{"formula": "reaction MoCp(CO)2(NO)* + O* → Mo(CO)2(NO)* + cyclo[CH(O)CHCHCHCH]* on Mo(321)", "xc": "rev-vdW-DF2", "remark": "this method puts whole depositions too far uphill", "ΔE of reaction with adsorbates at infinite separation [eV]": 1.11}
{"formula": "reaction RuO(MeCp)* → RuO* + (MeCp)* on Ru(0001)", "xc": "RPBE//rev-vdW-DF2", "remark": "this method puts whole depositions too far uphill", "ΔE of reaction with adsorbates at infinite separation [eV]": 0.26}